First-principles data

With r2SCAN, we obtain for triclinic Na₃CuNb₄O₁₂ (space group P1̄) a shear modulus G of 39 GPa and a Young modulus of 102 GPa.
Calculations on C15b CaMgNi₄ with r2SCAN yield a shear modulus G of 56 GPa and a Young modulus of 145 GPa.
With r2SCAN+rVV10, we obtain for tetragonal ordered Cs₀.₅Li₀.₅GaTeSe (space group I4̄m2) a shear modulus G of 19 GPa and a Young modulus of 49 GPa.
With r2SCAN+U, we obtain for Gd7Cu16FeO32 (space group P2) a shear modulus G of 66 GPa and a Young modulus of 175 GPa.
With r2SCAN+rVV10, we obtain for hexagonal Nb₃TeS₃ (space group P6₃/m) a shear modulus G of 40 GPa and a Young modulus of 102 GPa.
Calculations on monoclinic Ti₁₃W₂O₃₂ (space group C2) with r2SCAN+rVV10 yield a shear modulus G of 65 GPa and a Young modulus of 172 GPa.
Calculations on sulvanite-type Cu₃NbTe₄ with r2SCAN+rVV10 yield a shear modulus G of 25 GPa and a Young modulus of 62 GPa.
With r2SCAN, we obtain for Li10Lu10O19 (space group P21/m) a shear modulus G of 70 GPa and a Young modulus of 177 GPa.
Calculations on Ta3W12MoN24 (space group P63/mcm) with r2SCAN yield a shear modulus G of 169 GPa and a Young modulus of 420 GPa.
With r2SCAN, we obtain for tetragonal Cu₃AgBe₄ (space group P4/mmm) a shear modulus G of 71 GPa and a Young modulus of 184 GPa.
Calculations on orthorhombic CaNb₂O₄ (space group Cmcm) with r2SCAN yield a shear modulus G of 78 GPa and a Young modulus of 205 GPa.
With r2SCAN, we obtain for trigonal Ca₂AlPCl₄ (space group P3̄m1) a shear modulus G of 10 GPa and a Young modulus of 25 GPa.
With r2SCAN, we obtain for triclinic Ni₃Ga₂Al (space group P1) a shear modulus G of 77 GPa and a Young modulus of 200 GPa.
With r2SCAN+rVV10, we obtain for rhombohedral ordered Cd₀.₅Zn₀.₅Te₀.₅Se₀.₅ (space group R3m) a shear modulus G of 19 GPa and a Young modulus of 51 GPa.
With r2SCAN+rVV10, we obtain for Sr2Ca5Zn2As2Se6 (space group P-3m1) a shear modulus G of 36 GPa and a Young modulus of 89 GPa.
Calculations on trigonal KLa₃In₂Te₃ (space group P3m1) with r2SCAN+rVV10 yield a shear modulus G of 24 GPa and a Young modulus of 61 GPa.